The reaction O-[C3H9Si]* + InCp → O-In* + [C3H9Si]C5H5 (InCp = (cyclopentadienyl)indium) at a full inhibitor layer of (dimethylamino)trimethylsilane (bound by SiMe3(NMe2) + H* → SiC3H9* + C2H7N; 2.8 per nm²), less one molecule per cell, on OH-terminated amorphous SiO$_2$ (4.1 OH nm⁻²) (1.45 nm² cell, gas at 10 Pa) was studied in transition-state theory on ωB97M-V//r²SCAN+rVV10 (remark: not checked against measurements; one patch of a glass that a learned potential made; the slab has a lower form; with estimated vibrations), where its log10 of the net turnover frequency in s⁻¹ at 150 °C, neglecting competing reactions equals -23.9, its log10 of the net turnover frequency in s⁻¹ at 250 °C, neglecting competing reactions equals -19.2 and its log10 of the net turnover frequency in s⁻¹ at 350 °C, neglecting competing reactions equals -16.0.